Calculated properties

## TaSi₂ (P6₂22), Ge diffusing interstitially
r2SCAN results
m_Ge at the TS: 0.0 μB
transition-state relaxation volume: 20.0 Å3
minimum Ge-Si distance at the transition state: 2.29 angstrom
minimum Ge-Ta distance at the transition state: 2.51 angstrom